Within PBE+D3(BJ), InGa3Te4 (space group P3m1) (-2% uniaxial strain along [1-100]) is found to have a mean atomic volume of 30.7 Å^3/atom.

AlInO3 (space group R-3c) (on the lattice of ScInO3) was studied in DFT-PBE, where its hole effective mass mh* harmonically averaged over directions equals 0.487 m_e.